DFT results

- infinite-layer SrCuO<sub>2</sub> (space group P4/mmm, tetragonal), +2.4% uniaxial strain along [110]: DFT-PBEsol average DOS within approximately ±0.2 eV of the Fermi level 0.183 states/eV per atom, average v<sub>F</sub> 6.621 10⁵ m/s, Drude ħω_p (rms average over x, y and z) 4.080 eV, direction-averaged ρλ 20.24 10⁻¹⁶ Ω m², total energy per atom referenced to zero strain 5.801 meV per atom, uniaxial stress (tension positive) 5.978 GPa
- cubic Cs<sub>3</sub>TeH (space group Pm-3m, cubic): PET-OMat-S+D3(BJ) (machine-learned potential) volume 40.1 Å³/atom
- Pb2CdSSe2 (space group P-3m1): DFT-r2SCAN (remark: doubtful) m<sub>e</sub>* 0.25 m₀
- cubic PdGaAl (space group F-43m, cubic): SevenNet-0 (machine-learned potential) bulk modulus K 108 GPa